DFT results

* YRh in P2_1/m: HSE12+SOC DOS within ~0.4 eV of E_F 0.271 states/eV per atom
* InGa2Al3As4BiSb in Cm: r²SCAN0 volume 25.7 Å³ per atom
* L12 PdCu3 in Pm-3m, external pressure of 1.5 GPa: HSE calculated energy band gap 0.00 eV; vs measured: PdCu3 (Fm-3m) at ambient pressure: band gap = 0 eV (a metal, no gap)
* NiPbO3 in R3c: GGA-PBEsol (remark: doubtful: the cells may be in different spin or electronic states, so their differences needn't come from the stated change) lowest optical phonon frequency at Γ (imaginary shown as negative) 74.35 cm⁻¹